Computed values

reduced-density amorphous InGaZnO4 (ρ = 4.75 g cm⁻³), Zn atom (neighbours O at 1.88, 1.91 and 1.96 Å; H at 1.57 Å; nearest metal Ga at 2.86 Å; 1.57 Å from the defect) at interstitial H (charge 0; as H on metal; nearest metals Zn at 1.6 Å, Ga at 3.5 Å, Ga at 4.1 Å, Ga at 4.2 Å and In at 4.4 Å)
functional: HSE06 on r2SCAN geometries
remark: a learned potential made the glass; this form is never the stable one in HSE06
spin-up minus spin-down s-electron count in the atomic PAW sphere: -0.014 electrons
p spin population ρp inside the atom's PAW sphere: 0.031 electrons
d-orbital spin population in the atom's PAW sphere: 0.136 electrons

amorphous phase of In-Ga-Zn-O with 1:3:2 cation stoichiometry, Zn atom (neighbours O at 1.97, 1.98, 2.07 and 2.07 Å; nearest metal Zn at 3.04 Å; 2.32 Å from the defect) at an O vacancy (charge +1; the missing O was bonded to 1 In, 1 Ga and 2 Zn; nearest metals Ga at 1.6 Å, Zn at 1.9 Å, Zn at 2.3 Å, In at 2.7 Å and Ga at 3.5 Å)
functional: HSE06 on r2SCAN geometries
remark: a learned potential made the glass; this form is never the stable one in HSE06
spin-up minus spin-down s-electron count in the atomic PAW sphere: -0.001 electrons
p spin population ρp inside the atom's PAW sphere: -0.001 electrons
d-orbital spin population in the atom's PAW sphere: 0.002 electrons

a-GaZnO (Ga:Zn = 1:1), O atom (neighbours Zn at 1.97 Å (which has 4 O), Ga at 1.99 Å (3 O), Ga at 2.01 Å (4 O), Zn at 2.11 Å (4 O); 4.8 Å from the defect) at an O vacancy holding one H (charge 0; as H on metal; the missing O was bonded to 2 Ga and 1 Zn; nearest metals Ga at 1.8 Å, Zn at 2.0 Å, Ga at 2.9 Å, Zn at 3.0 Å and Zn at 3.1 Å)
functional: HSE06 on r2SCAN geometries
remark: a learned potential made the glass; this form is never the stable one in HSE06
spin-up minus spin-down s-electron count in the atomic PAW sphere: 0.008 electrons
p spin population ρp inside the atom's PAW sphere: 0.054 electrons